Q: What does r²SCAN+rVV10 give for acetic acid adsorbed on W(110), with half a layer of O in threefold hollows (2×1) (coverage 0.88 per nm², intact) (remark: not checked against measurements)?
A: The adsorption energy (negative if bound) is -1.34 eV.

Q: What does r²SCAN+rVV10//rev-vdW-DF2 give for ScCl$_{3}$ adsorbed on the Sc-precovered (10.3 nm⁻²), Al/Sc-terminated (111) surface of Al$_{3}$Sc (1.16 nm² cell) (remark: the same calculation in rev-vdW-DF2 missed its lab check on clean surfaces; may include the slab's own magnetism; it may split as it lands)?
A: The adsorption energy (negative if bound) is -4.51 eV and the change in adsorption energy from the clean surface (positive if weaker) is -1.39 eV.

Q: What does RPA@PBEsol//r²SCAN+rVV10 give for aniline adsorbed on Si0.5Ge0.5(100)-(2×1), with one H on each dimer atom (coverage 0.82 per nm², intact) (remark: not checked against measurements; one random arrangement of the alloy)?
A: The adsorption energy (negative if bound) is -0.35 eV.

Q: What does r²SCAN+rVV10 give for H2O adsorbed on InP(100)-(2×2), ending in P dimers with one H each (coverage 0.72 per nm², intact) (remark: not checked against measurements)?
A: The adsorption energy (negative if bound) is -0.43 eV.

Task: estimate the r²SCAN+rVV10 result for MoF$_{6}$ adsorbed on H-terminated 4H-SiC(0001), with one H on each top Si atom (coverage 1.02 per nm², intact) (remark: not checked against measurements; the gap nearly closes, so it's sensitive to the cell and method).
Answer: adsorption energy (negative if bound) -0.24 eV

Q: What does vdW-DF2 give for 1,3-cyclohexadiene adsorbed on bare Cu(111) (coverage 1.14 per nm², intact) (remark: the same calculation in r2SCAN+rVV10 missed its lab check)?
A: The adsorption energy (negative if bound) is -0.49 eV.

Task: estimate the vdW-DF2 result for acetic acid adsorbed on bare RuO2(110) (coverage 0.85 per nm², intact) (remark: the same calculation in r2SCAN+rVV10 missed its lab check; at best metastable, as a reacted form is lower in r2SCAN+rVV10).
Answer: adsorption energy (negative if bound) -1.44 eV

Q: What does RPBE-D3//r²SCAN+rVV10 give for ClF$_{3}$ on the Si(100)-(2×1):Cl surface, one Cl on every dimer atom (coverage 0.85 per nm², intact) (remark: not checked against measurements; at best metastable, as a reacted form is lower in r2SCAN+rVV10)?
A: The adsorption energy (negative if bound) is -0.13 eV.

Task: estimate the rev-vdW-DF2 result for MeSH adsorbed on TiN(111), with a full layer of O in the places of the next N, and H on one O in three (coverage 1.08 per nm², intact) (remark: not checked against measurements; an idealized termination).
Answer: adsorption energy (negative if bound) -0.56 eV

Q: What does ωB97M-V//r²SCAN+rVV10 give for MeOH adsorbed on hydroxylated hexagonal La2O3(0001), with 10.0 OH per nm² (coverage 0.83 per nm², intact) (remark: not checked against measurements; one of several forms of this termination; the surface is metastable, as it has a lower form; a bond of the surface opens)?
A: The adsorption energy (negative if bound) is -1.03 eV.

Q: What does r²SCAN+rVV10//rev-vdW-DF2 give for the NO adsorbate on the Al/Ni-terminated NiAl(110) facet (remark: the same calculation in rev-vdW-DF2 missed its lab check)?
A: The adsorption energy (negative if bound) is -2.14 eV and the formation energy (against NH3(g), H2O(g) and H2(g)) is 2.32 eV.

Q: What does RPA@PBEsol//r²SCAN+rVV10 give for SiMe3(NMe2) adsorbed on hydroxylated monoclinic HfO2(-111), with 2.3 terminal OH, 2.3 bridging OH and 2.3 H2O per nm² (coverage 0.76 per nm², intact) (remark: not checked against measurements)?
A: The adsorption energy (negative if bound) is -0.52 eV.